{"compound": "reactant complex of the gas-phase protolysis Ru(Me-amd)2(CO)2 + HN(CH3)2 → Ru(N(CH3)2)(Me-amd)(CO)2 + HMe-amd", "system": "singlet; HMe-amd: N,N'-dimethylacetamidine, Me-amd: N,N'-dimethylacetamidinate", "method": "ωB97X-D3(BJ)", "scissile Ru–N bond distance [Å]": 2.09, "Ru-N Mayer bond order (bond broken by the reaction)": 0.55, "scissile H–N bond distance [Å]": 1.04, "H-N Mayer bond order (bond broken by the reaction)": 0.87, "distance between the Ru and N atoms that become bonded in the reaction [Å]": 2.18, "ruthenium-nitrogen bond order from Mayer analysis for the bond that the reaction forms": 0.40}
{"compound": "product complex of the gas-phase protolysis Ru(Me-amd)2(CO)2 + CH3CH(CH3)OH → Ru(CH3CH(CH3)O)(Me-amd)(CO)2 + HMe-amd", "system": "singlet; HMe-amd: N,N'-dimethylacetamidine, Me-amd: N,N'-dimethylacetamidinate", "method": "ωB97X-D3(BJ)", "scissile Ru–N bond distance [Å]": 2.15, "Ru-N Mayer bond order (bond broken by the reaction)": 0.43, "scissile H–O bond distance [Å]": 1.57, "H-O Mayer bond order (bond broken by the reaction)": 0.19, "distance between the Ru and O atoms that become bonded in the reaction [Å]": 2.09, "ruthenium-oxygen bond order from Mayer analysis for the bond that the reaction forms": 0.53}
{"compound": "reactant complex of the gas-phase protolysis Ru(Me-amd)2(CO)2 + N2H4 → Ru(Me-amd)(NH2NH)(CO)2 + HMe-amd", "system": "singlet; HMe-amd: N,N'-dimethylacetamidine, Me-amd: N,N'-dimethylacetamidinate", "method": "ωB97X-D3(BJ)", "scissile Ru–N bond distance [Å]": 2.11, "Ru-N Mayer bond order (bond broken by the reaction)": 0.56, "scissile H–N bond distance [Å]": 1.04, "H-N Mayer bond order (bond broken by the reaction)": 0.88, "distance between the Ru and N atoms that become bonded in the reaction [Å]": 2.13, "ruthenium-nitrogen bond order from Mayer analysis for the bond that the reaction forms": 0.53}